{"compound": "silver orthothiophosphate (Ag3PS4)", "space_group": "I-42m", "method": "r2SCAN", "mean electron effective mass [electron masses]": 0.23}
{"compound": "BSiAsN4", "space_group": "R3", "method": "r²SCAN+rVV10", "mean electron effective mass [electron masses]": 0.60}
{"compound": "ordered Si1.75Ge1.25P4", "space_group": "P1", "method": "N12", "mean electron effective mass [electron masses]": 0.62}
{"compound": "AgCr2BiBr8", "space_group": "I422", "method": "r2SCAN", "remark": "not the ground state", "mean electron effective mass [electron masses]": 1.10}
{"compound": "BaVZnF6", "space_group": "P312", "method": "r²SCAN+D3(BJ)", "mean electron effective mass [electron masses]": 0.56}
{"compound": "BeMg3Se4", "space_group": "I-42m", "method": "LAK", "mean electron effective mass [electron masses]": 0.30}
{"compound": "Sr2InO3H", "space_group": "I4mm", "method": "PBEsol", "mean electron effective mass [electron masses]": 0.53}
{"compound": "CdHgZn2Te4", "space_group": "P3m1", "method": "TASK", "mean electron effective mass [electron masses]": 0.11}